Simulation summary

We ran r2SCAN on beta1-NiZn and found that its magnetic moment is 0.00 Bohr magnetons per atom. When In4Ge4O13F (Imm2) is calculated with r2SCAN+rVV10, the magnetic moment is 0.00 Bohr magnetons per atom.